According to DFT-r2SCAN, a neutral Te-on-Sc antisite defect (Te(Sc)) (9-fold site) in orthorhombic Sc₅Si₂Te (space group Fmmm, orthorhombic) (32-atom cell, from the pure elements) has an E_f of 0.48 eV.